RPBE ΔSCF on r2SCAN+rVV10 geometries predicts that a surface Ru atom (bonded to H, O and 9 Ru; 1.1 Å below the adsorbate-free surface's top heavy atom) beside the adsorbed product of the step NH3 → NH2* + H* (NH3 dissociates at a bond to H) on Ru(0001) with one hcp-bound O atom per four top-layer Ru atoms (2×2 periodicity) (coverage 0.99 per nm²) (remark: the product may have lower forms) has a Ru 3d5/2 binding energy (referenced to the Fermi level, calibrated to one measured line) of 280.06 eV and a Ru 3d5/2 core-level shift with respect to the substrate line of 0.07 eV.